First-principles data

An O atom (bonded to 3 Ga; 2.96 Å from the defect) at an O vacancy with one H 3.0 Å away (charge -1; as H on metal; the missing O was bonded to 3 Ga; the metals nearest to the vacant site are Ga at 1.5 Å, Ga at 1.8 Å, Ga at 2.3 Å, Ga at 3.2 Å and Ga at 3.5 Å) in Ga$_{2}$O$_{3}$ (amorphous) was studied in HSE06 on r2SCAN geometries (remark: such values missed their lab check; a learned potential made the glass; metals trap two of the electrons), where its oxygen-17 quadrupolar coupling C_Q equals 6.09 MHz.
the aqueous cleavage of the Si-O bond of Si(CF$_{3}$)(OH)$_{2}$-OSiH$_{3}$ (a cluster model of a low-k film or a silane's monolayer) by HF with H$_{3}$O⁺ (3 further explicit waters, etchant at 1 mol/L, its parts already together, associative path) was studied in PBE0-D3(BJ)/SMD//B3LYP-D4 (remark: this method missed its lab check; the change with temperature is unreliable), where its log10 of the reaction rate per bond in 1/s from the Eyring equation at 80 °C with the preassociated etchant complex at 1 M equals 4.7.
Within rev-vdW-DF2, the elementary step CH$_{3}$CH$_{2}$OH* → CH$_{3}$CH$_{2}$O* + H* on CH$_{2}$CHCH$_{2}$-covered Ir(111) with 2.9 preadsorbed CH$_{2}$CHCH$_{2}$ per nm² (1.03 nm² cell) (remark: this method missed its lab check on clean surfaces' barriers; it binds differently on the clean surface) is found to have an E$_{TS}$(covered) − E$_{TS}$(clean), both relative to the gas phase of 0.14 eV.
Ge on La's site next to interstitial O in hexagonal La2O3 (P-3m1) (charge -1, C1 but nearly Cs symmetry, local vibrational mode: the 4th highest of 5, mostly of atoms other than the defect's O) was studied in r²SCAN (remark: the structure may be metastable in r2SCAN; the structure changed as it relaxed), where its fractional contribution to the kinetic energy of the mode from one oxygen atom located 2.88 Å from the defect oxygen equals 0.66, its fractional contribution to the mode kinetic energy from a Ge neighbour 1.74 Å away from the O of the defect equals 0.15, its fractional contribution to the kinetic energy of the mode from one oxygen atom located 2.82 Å from the defect oxygen equals 0.07 and its fractional contribution to the kinetic energy of the mode from one oxygen atom located 2.81 Å from the defect oxygen equals 0.02.
rock salt AlN with Be on 4.17% of the cation sites and Sn on 4.17% of the cation sites (stress-free, one quasi-random Al44Be2Sn2N48 cell) was studied in GGA-PBEsol (remark: not checked against measurements), where its lattice parameter a equals 4.071 Å.
An O atom (bonded to 1 In and 2 Ga; to 2 In and 2 Ga without the defect; 2.42 Å from the defect) at an O vacancy holding two H (charge 0; as two H on metals; the missing O was bonded to 3 In and 1 Ga; nearest metals In at 2.1 Å, Ga at 2.2 Å, In at 2.4 Å, In at 2.4 Å and Ga at 3.7 Å) in amorphous In-Ga-Zn oxide (In:Ga:Zn = 3:2:1) was studied in LAK on r2SCAN geometries (remark: such values missed their lab check; a learned potential made the glass; the sign means little, as η is near 1), where its oxygen-17 quadrupolar coupling C_Q equals 3.24 MHz.
Within r2SCAN+rVV10//rev-vdW-DF2, MoI$_{4}$* + SiCl$_{3}$* → MoI$_{3}$* + SiCl$_{3}$I* on Mo/Si-terminated t-MoSi$_{2}$(110) (remark: the same calculation in rev-vdW-DF2 missed its lab check; the top lies below the separated reactants or products) is found to have an E$_{act}$ vs. separately adsorbed reactants of 0.82 eV.
Within harmonic transition-state theory on r2SCAN+rVV10//rev-vdW-DF2, H loss from Si$_{2}$H$_{6}$* to form SiH$_{3}$SiH$_{2}$* and H* on the Si-terminated (112) facet of tetragonal-phase WSi$_{2}$ already carrying 9.6 Si adatoms per nm² (1.24 nm² cell) (remark: the same calculation in rev-vdW-DF2 missed its lab check on clean surfaces' barriers; the surface itself rearranges) is found to have a log10 k$_{f}$(200 °C) in s⁻¹ of 9.4, a log10 k$_{f}$(300 °C) in s⁻¹ of 9.8, a log10 k$_{f}$(400 °C) in s⁻¹ of 10.0, a common logarithm of the rate constant of the back reaction in s⁻¹ per site, at 300 °C and unit coverages of 1.0 and a log10 of the reaction probability per incident gas molecule at 300 °C of -0.1.
The Cr$_\text{Ge}$ defect in diamond-cubic germanium (Fd$\bar{3}$m, cubic) (at the measured lattice, charge -1, spin 3/2, about C3v symmetry, nucleus: Ge with 4 Ge at 2.42 to 2.45 Å, 4.12 Å from the atom with the most spin, mean of 3 alike) was studied in DD-PBE0 on HSE06 geometries (remark: may be spin-contaminated; sensitive to the k-mesh; rough, as it's sensitive to the k-mesh; the isotropic part lacks core polarization), where its isotropic component of the germanium-73 hyperfine tensor equals -9.20 MHz and its ⁷³Ge axial hyperfine parameter b (defined by A∥ = a + 2b) equals -0.18 MHz.
the AsGaIn≡As• defect near the interface of Al$_{2}$O$_{3}$ on As-ended In$_{0.5}$Ga$_{0.5}$As(001) (1.4 Å into the In0.5Ga0.5As from interface 2, the lower As-terminated (001) face of In0.5Ga0.5As against Al2O3, total charge 0, reaction: As-H + H′2 → As-H′ + HH′) was studied in r²SCAN (remark: one path at one site in one model; an end point may not be fully relaxed; the path dips below its start; not checked against measurements), where its reaction energy equals 0.00 eV.
H interstitial in 3:1:2 (In:Si:Zn) amorphous In-Si-Zn oxide (145-atom sample no. 4) was studied in r2SCAN + transition-state theory (remark: a learned potential made the glass; the activation energy is too high, to judge by measurements on In-Ga-Zn oxides), where its E$_{a}$ of defect diffusion in charge state +1, 100–400 °C equals 1.16 eV and its log10 D$_{0}$ (cm²/s), q = +1, 100–400 °C equals -1.4.
Within GGA-PBEsol, P replacing Si at the NiSi$_{2}$(111)/α-quartz SiO$_{2}$(0001) coincidence interface (Si-terminated NiSi$_{2}$, O-terminated SiO$_{2}$) (one solute atom per 0.88 nm², matched at 7:4 surface cells, rotated by 19.1°, SiO2 strained by 2.4% and 2.4%) (remark: not checked against measurements; an idealized interface, with no sites tried inside the SiO2; the partner has distorted) is found to have an energy change on moving the solute from a substitutional site in bulk NiSi$_{2}$ to the most stable segregation site of -0.90 eV.
An ordered monolayer of the alkyne C12H5F17 (R-C≡CH → RCC* + ½ H2, R = 1H,1H,2H,2H-perfluorodecyl) on bare Rh(111) surface (2.3 molecules per nm², 1 per cell) was studied in optB88-vdW on rev-vdW-DF2 geometries (remark: not checked against measurements; noisy by about 0.05 eV), where its bare-substrate work function equals 5.47 eV.
The band of the antisymmetric Si-O stretch of O bonded to two Si (one mode per cell) at the reacting site after the step O-H* + Si(nPr)(OMe)3 → O-Si(OMe)3* + C3H8 on alpha-cristobalite SiO$_{2}$ (101) surface carrying 4.9 × 10¹⁴ single silanols/cm² (1.6 nm² cell) was studied in r2SCAN+rVV10 (remark: such values missed their lab check in r2SCAN+rVV10; the product may have lower forms), where its harm. freq. equals 1160 1/cm and its harmonic frequency with H replaced by D equals 1167 1/cm.
Within r2SCAN + harmonic transition-state theory, a Ge dangling bond (backed by two Ge and one Si) near the interface of SiO2 on relaxed Si0.25Ge0.75(001) (0.5 Å into the Si0.25Ge0.75 from interface 2, total charge 0, reaction: Ge• + HCl → Ge-Cl + H) (remark: one path at one site in one model; the released atom ends up bonded, not free; more than one step, with one saddle converged; only H's modes are counted; no tunnelling; not checked against measurements) is found to have a hydrogen-to-deuterium isotope effect on the backward reaction rate at 125 °C of 2.4 and a hydrogen-to-deuterium isotope effect on the backward reaction rate at 400 °C of 1.8.
Within r2SCAN on r2SCAN+rVV10 geometries, a C atom (in a molecule with no bond to the surface; bonded to H, 2 C and Ru; one of 8 alike) of intact adsorbed Ru(EtCp)2 on H/Ru(0001) (1 ML, fcc hollow) (coverage 0.99 per nm²) (remark: the hole is probably overscreened in this small cell) is found to have a final-state partial charge on C from Bader analysis, including the charge of the core hole of -1.21 e and a Bader electrons gained by the adsorbate upon core-hole creation (overestimates the charge transfer) of 0.33.
Within transition-state theory on RPBE with r2SCAN+rVV10's prefactor, a single Zr adatom on Al(110) (remark: the same calculation in r2SCAN+rVV10 missed its lab check on barriers; the adatom is metastable, as it's lower once it enters or rearranges the surface) is found to have a hop frequency per pathway in the second easiest direction at 25 °C of 1.4e-19 s⁻¹, a hop frequency per pathway in the second easiest direction at 100 °C of 2.8e-13 s⁻¹, a hop frequency per pathway in the second easiest direction at 250 °C of 4.4e-06 s⁻¹ and a hop frequency per pathway in the second easiest direction at 400 °C of 0.042 s⁻¹.
Within ωB97M-V//r2SCAN+rVV10, CO$_{2}$ adsorbed on F-terminated Si(100)-(2×1) with one F per dimer atom (coverage 0.85 per nm², reacted: 1 of its O on 1 Si, its C on 1 Si, inserted into a surface bond, and in the surface 1 Si-Si bond opened) (remark: not checked against measurements; other products may be lower) is found to have an energy of reactive adsorption from the gas phase, negative for exothermic adsorption of -0.70 eV.
Within HSE06 ΔSCF on r2SCAN+rVV10 geometries, a Cl atom (in Cl3Si; bonded to Si; one of 3 alike) of reacted SiCl4 (split into Cl3Si (on C) and Cl (on C)) on symmetrically dimerized bare diamond(100)(2×1) surface (coverage 0.99 per nm²) (remark: not checked against measurements; other products may be lower) is found to have a ΔBE(Cl 2p3/2) vs. Cl bonded to Si in SiCl$_{4}$(g) of -1.49 eV.
P bound to the Ta vacancy in TaN (tantalum mononitride) (P$\bar{6}$m2, hexagonal) was studied in r²SCAN (remark: not checked against measurements; the small cell strains the interstitial, raising its energy), where its log10 of the vacancy concentration per host atom required to trap 50% of the P at 100 °C equals -76.5, its log10 of the vacancy concentration per host atom required to trap 50% of the P at 400 °C equals -42.8 and its log10 of the vacancy concentration per host atom required to trap 50% of the P at 800 °C equals -27.2.
Within rev-vdW-DF2, the band of the antisymmetric C-H stretch of CH3 bonded to N (the 3rd highest in wavenumber of 3 such; one mode per cell) at the reacting site after the step N-H* + Hf(NMe2)4 → N-Hf(NMe2)3* + HNMe2 on NH$_{2}$/NH-terminated β-Si$_{3}$N$_{4}$(10$\bar{1}$0) (4.5 NH$_{2}$ nm⁻², 4.5 NH nm⁻²) (1.3 nm² cell) (remark: such values missed their lab check in r2SCAN+rVV10; the product may have lower forms) is found to have a harm. freq. of 2797 1/cm.
A C atom (bonded to H, N and C; one of 2 alike) of intact adsorbed pyridine on (001)-oriented monoclinic HfO$_{2}$ after surface hydroxylation (7.6 × 10¹⁴ OH/cm² in bridging sites) (coverage 0.95 per nm²) was studied in r2SCAN+rVV10, where its d(C–H) equals 1.08 Å, its d(C–N) equals 1.34 Å, its carbon–carbon bond length equals 1.39 Å and its height along the surface normal, measured from the adsorbate-free slab's topmost heavy atom equals 1.5 Å.
Within HSE, a nearest-neighbor C$_\text{Al}$–C$_\text{Al}$ pair in alpha-aluminium oxide (R$\bar{3}$c, rhombohedral) (charge +3, spin 1/2, about C1 symmetry, nucleus: O with 3 Al at 1.80 to 1.84 Å, 2.63 Å from the atom with the most spin) is found to have a principal component of A(¹⁷O) with the smallest absolute value of -1.40 MHz, a ¹⁷O principal hyperfine coupling constant (middle by magnitude) of -1.48 MHz, a principal component of A(¹⁷O) with the largest absolute value of -16.6 MHz and a core-polarisation term of the isotropic ¹⁷O HFCC of 3.85 MHz.
The band of the symmetric C-H stretch of CH3 bonded to three Mo (one mode per cell) at the reacting site before the step Me* → CH2* + H* (earlier: Me is adsorbed alone) on clean Mo(110) surface (1.1 nm² cell) was studied in r2SCAN+rVV10, where its avg. bond length (stretching bonds) equals 1.121 Å and its Cartesian IFC between the bonded atoms in the bond direction equals 23.6 eV/Å².